(112)-oriented tetragonal Ta3W2 surface (#139) / r2SCAN+rVV10 / γ_surf 3.50 J m⁻²
(102)-oriented tetragonal ordered Mg0.5Cd0.25Zn0.25O surface (#121) / r²SCAN / γ_surf 1.25 J m⁻²
(201)-oriented orthorhombic BaAu3Cd2 surface (#63) / r²SCAN / γ_surf 0.68 J m⁻²
(101)-oriented triclinic Sr2Bi4Ti5O18 surface (#1) / r²SCAN / γ_surf 1.15 J m⁻²
(100)-oriented orthorhombic Y3RuGe2 surface (#62) / r²SCAN / γ_surf 1.17 J m⁻²
(101)-oriented orthorhombic CuInSnSe4 surface (#74) / r²SCAN / γ_surf 0.37 J m⁻²
(112)-oriented orthorhombic ZrTaSb surface (#62) / r²SCAN / γ_surf 1.61 J m⁻²
(210)-oriented tetragonal PbBi2O6 surface (#136) / r²SCAN / γ_surf 0.67 J m⁻²
(113)-oriented tetragonal ordered HgTe0.75S0.25 surface (#115) / r2SCAN+rVV10 / γ_surf 0.28 J m⁻²
Pb3Te4 (R-3m), (01-18) surface / r2SCAN+rVV10 (remark: perhaps lowered by a distortion) / γ_surf 0.32 J m⁻²
Y3Au4Ga7 (C2/m), (31-1) surface / r²SCAN / γ_surf 1.12 J m⁻²
(112)-oriented chalcopyrite CuAlTe2 surface / r2SCAN+rVV10 (remark: may be polar) / γ_surf 0.62 J m⁻²
(0001)-oriented rhombohedral Ga2S3 surface (#166) / r2SCAN+rVV10 / γ_surf 0.15 J m⁻²
(001)-oriented tetragonal Ga2SiO5 surface (#141) / r²SCAN / γ_surf 1.06 J m⁻²
GaSi2O6 (P-1), (001) surface / r2SCAN+rVV10 / γ_surf 0.12 J m⁻²
Ta3NbB (Cmcm), (170) surface / r2SCAN+rVV10 / γ_surf 3.24 J m⁻²
orthorhombic DyO(NO3) (#39), (100) slab / r²SCAN / γ_surf 0.03 J m⁻²
(210)-oriented orthorhombic Y2Ga surface (#62) / r2SCAN+rVV10 / γ_surf 1.20 J m⁻²
(01-11)-oriented trigonal AgScSe2 surface (#156) / r²SCAN / γ_surf 0.37 J m⁻²
(101)-oriented orthorhombic TaNiGe surface (#62), spin polarization neglected / r²SCAN / γ_surf 2.31 J m⁻²
CsSrP (P4/nmm), (001) surface / r²SCAN / γ_surf 0.20 J m⁻²
BaPd2As2 (P4/mmm), (113) surface / r²SCAN / γ_surf 0.71 J m⁻²
(10-11)-oriented rhombohedral Sr3CaIrO6 surface (#167) / r²SCAN / γ_surf 1.26 J m⁻²
Ta2V3Ge (P63/mmc), (20-23) surface / r²SCAN / γ_surf 2.72 J m⁻²
Sn2Sb2Se5 (P-3m1), (0001) surface / r²SCAN / γ_surf 0.04 J m⁻²
(103)-oriented tetragonal Ba5Ag2Bi surface (#140) / r²SCAN / γ_surf 0.42 J m⁻²
(110)-oriented orthorhombic ordered Mg0.75Cd0.25Se surface (#31) / r2SCAN+rVV10 / γ_surf 0.56 J m⁻²
(010)-oriented orthorhombic Cu2GeTe2Se surface (#36) / r2SCAN+rVV10 / γ_surf 0.41 J m⁻²
CsLiCrO4 (P21/c), (001) surface, no spin / r²SCAN / γ_surf 0.28 J m⁻²
(211)-oriented full-Heusler Co2FeSi surface / r²SCAN / γ_surf 2.66 J m⁻²
(001)-oriented monoclinic BaSn3S4 surface (#6) / r2SCAN+rVV10 / γ_surf 0.56 J m⁻²
MnFe4Ga (P3m1), (11-21) surface / r²SCAN / γ_surf 2.09 J m⁻²